- SrRuO4 [I41/amd]: r2SCAN theoretical density 4.21 g/cc, signed distance to the hull of all other phases (positive above) 28 meV/atom, E_coh per atom 5.02 eV atom⁻¹
- CoTa2F12·2H2O [P-1]: r²SCAN+rVV10 theoretical energy gap 2.03 eV
- ReTa7Sr12O32 [P1]: HSE06 (remark: the magnetic order is undecided) magnetization M 0.04 μ_B/atom
- GaTa9CsTe4(001) [P4/mmm]: r2SCAN γ_surf 0.21 J m⁻²
- NbZrYO6 [Pban]: HSE06 theoretical E_g^dir 5.44 eV, theoretical band gap with SOC 5.28 eV
- Pd2Se3 [Pmmn]: r²SCAN+rVV10 theoretical density 6.30 g/cc, signed distance to the hull of all other phases (positive above) 35 meV/atom, E_coh per atom 3.69 eV atom⁻¹
- Mg2C3 [Pnnm]: r2SCAN enthalpy of formation 0.06 eV atom⁻¹ [experimental value: formation enthalpy 79.5 kJ/mol (298 K)]
- In2TeS [R3m]: r2SCAN theoretical density 5.01 g/cc, signed distance to the hull of all other phases (positive above) 49 meV/atom, E_coh per atom 3.05 eV atom⁻¹